SnCdNaKS4 (I-4) by r2SCAN+D3(BJ)-ATM -> static k value 8.9
chalcopyrite ZnSiAs2 (I-42d) by r2SCAN meta-GGA -> static k value 12.6
SnPbNa2Cl6 (R3) by DFT (PBEsol) -> static k value 19.3
HgCs2GeSe4 (I-42m), uniaxial [110] strain of -3.6% by r2SCAN meta-GGA -> static k value 9.6
MgBaOPo (P6_3mc) by r2SCAN meta-GGA -> static k value 10.8
Mg6Se5S (P-62m) by r2SCAN meta-GGA -> static k value 14.8
ScLaGe2O7 (C2) by DFT (PBEsol) -> static k value 13.4
Mg2SiO4 (P-3m1), +2% biaxial strain in the (0001) plane by r2SCAN+D3(BJ)-ATM -> static k value 8.4 [lab value: unstrained Mg2SiO4 (Pnma): static permittivity 6.22]